crystal & symmetry & functional & HSE06 density-of-states hole mass m$_{dh}$ [m₀] \\
\hline
InAlSb$_{2}$ & P-4m2 & HSE06 with spin-orbit coupling where it matters, at 300 K & 0.24 \\
CuPt-ordered InGaP2 & R3m & HSE06 with spin-orbit coupling where it matters, at 300 K & 0.54 \\